monoclinic Fe3 Ir8 in C2/m by r2SCAN -> total magnetic moment per atom 0.29 μB per atom
orthorhombic Cl2 O8 Pr2 Ti3 in Pbcn by r2SCAN -> crystal density 4.74 g/cc, energy relative to competing phases -10 meV per atom
tetragonal As4 Cd1 Ge1 In2 in I-4 by r2SCAN+rVV10 -> modulus of rigidity 29 GPa, elastic modulus 75 GPa
rhombohedral Hg3 In2 S6 in R3 by r2SCAN -> Eb (hydrogenic donor) 8.3 meV, effective Bohr radius of a hydrogenic donor 53.2 Å, static dielectric constant for point-charge screening 16.4
trigonal Al2 K2 O7 Sb2 in P-3m1 by r2SCAN -> E_f -2.34 eV atom⁻¹
cubic Ga16 Pd7 Zr6 in Fm-3m by r2SCAN -> mean formation energy of a set of vacancies 0.47 eV
monoclinic bismuth arsenate in C2/c by r2SCAN -> E_f -0.94 eV atom⁻¹; vs experimental value: BiAsO4 (phase not stated): formation enthalpy = -1.3736 eV/atom (298.15 K)
rhombohedral As1 Hf2 Te2 in R-3m by r2SCAN+rVV10 -> crystal density 8.85 g/cc, energy relative to competing phases -7 meV per atom, cohesive energy 5.35 eV atom⁻¹, N(EF) 0.29 per eV per atom
hexagonal As2 In2 Sr1 in P63/mmc by r2SCAN+rVV10 -> crystal density 5.52 g/cc, energy relative to competing phases -62 meV per atom, cohesive energy 3.46 eV atom⁻¹
orthorhombic Nb2 Re1 Ta3 in Cmmm by r2SCAN+rVV10 -> modulus of rigidity 66 GPa, elastic modulus 180 GPa
MoSi2-type Zr2Pd (001) in I4/mmm by r2SCAN+rVV10 -> E_surf 1.95 J m-2
Ba6ZrS8 in Fm-3m, start: r²SCAN by G0W0@r2SCAN -> lowest direct QP gap from one-shot GW starting from r2SCAN 3.83 eV, offset of the smallest direct gap above the band gap in G0W0 starting from r2SCAN 0.00 eV
orthorhombic Ge3 La1 in Cmcm by r2SCAN -> E_f -0.49 eV atom⁻¹
rhombohedral As1 In1 Se1 Zn1 in R3m, neutral In vacancy, indium-rich environment by r2SCAN+rVV10 -> formation energy 3.46 eV
orthorhombic Ba1 Ca1 Sn1 in Pnma by HSE06 -> theoretical Eg (direct) 0.69 eV, crystal density 4.28 g/cc, energy relative to competing phases -60 meV per atom
BaSrCaMoO6 in F-43m by r2SCAN+rVV10 -> total magnetic moment per atom 0.00 μB per atom
tetragonal O10 Sn3 Sr4 in I4/mmm by HSE06 -> theoretical bandgap energy 3.61 eV
tetragonal Ag1 Co4 Sc5 in P4/mmm by r2SCAN+rVV10 -> elongation of the equilibrium crystal shape 1, equilibrium morphology flatness 1.33, fraction of the Wulff shape covered by the predominant {hkl} family 27 %, average surface energy of the equilibrium crystal shape 1.819 J m-2, formation energy of a 5-nanometer particle -0.062 eV atom⁻¹
melilite-type Ho2Be2SiO7 by r2SCAN (remark: 4f levels left out) -> theoretical bandgap energy 5.83 eV
monoclinic C2H2N6 in P21/c by r2SCAN -> electronic contribution to the dielectric constant from r2SCAN 2.97
Ca2YSbO6 in P21/c by r2SCAN -> compression modulus 149 GPa
cubic Ba1 O3 Ta1 in Pm-3m by r2SCAN+rVV10 -> E_f -3.22 eV atom⁻¹
rhombohedral Ag3 Sb1 Se3 in R3c by r2SCAN+rVV10 -> crystal density 6.73 g/cc, energy relative to competing phases 23 meV per atom, cohesive energy 3.08 eV atom⁻¹
orthorhombic Al2 Ge3 Mg3 in Pnma by r2SCAN -> total magnetic moment per atom 0.00 μB per atom
indium nitride by r2SCAN -> crystal density 6.86 g/cc, energy relative to competing phases -92 meV per atom, cohesive energy 3.69 eV atom⁻¹; vs experimental value: density = 6.88 g/cm³ (wurtzite, 300 K), cohesive energy = 175 kcal/mol (wurtzite)
orthorhombic H2 I1 Li1 Se1 in Pmma by r2SCAN+D4 -> modulus of rigidity 5 GPa, elastic modulus 14 GPa
tetragonal Ga1 Sr1 Zn3 in I4mm by r2SCAN -> volume per atom 20.1 Å3/atom
Li2PtO3 in Fddd, no spin by r2SCAN -> crystal density 7.65 g/cc, cohesive energy 4.39 eV atom⁻¹
trigonal C1 N1 Ti6 in P-31c, Pt at infinite dilution by r2SCAN -> solution energy of Pt -0.20 eV, E_sol(Pt) at the solubility limit 2.58 eV, change in supercell volume due to one Pt atom 13.9 Å^3
monoclinic Hf1 Pd5 in C2/m by r2SCAN+rVV10 -> E_f -0.58 eV atom⁻¹
4H-SnS2 in P63mc, neutral S vacancy by r2SCAN -> change in net magnetic moment per vacancy 0.00 Bohr magnetons
AgCdGaTe3 in C2221 by an optimally tuned hybrid (PBE-based) -> short-range HFX fraction αSR (tuned) 30.4 %, mean-square spread of the Wannier orbital chosen for optimal tuning 3.16 Å²